Simulation summary

Task: estimate the DFT (r2SCAN) result for NaY4Se5 (Immm, no. 71).
Answer: bulk elastic modulus 70 GPa

Q: What does DFT (r2SCAN) give for La5Ni2Cu5 (C2/m, no. 12)?
A: The bulk elastic modulus is 60 GPa.

Task: estimate the DFT (r2SCAN) result for garnet-type Li3Nd3Te2O12.
Answer: bulk elastic modulus 125 GPa

Q: What does r2SCAN+rVV10 give for bismuth antimonate (BiSbO4) (P21/c, no. 14)?
A: The bulk elastic modulus is 95 GPa.

Q: What does DFT (r2SCAN) give for AgNb2Se4 (P3m1, no. 156)?
A: The bulk elastic modulus is 43 GPa.

Task: estimate the r2SCAN+rVV10 result for Y2AsTe (R-3m, no. 166).
Answer: bulk elastic modulus 75 GPa

Task: estimate the r2SCAN+U result for BaV10O15 (Cmce).
Answer: bulk elastic modulus 175 GPa

Q: What does r2SCAN+rVV10 give for ordered Mg0.75Hg0.25Te (I-42m, no. 121)?
A: The bulk elastic modulus is 40 GPa.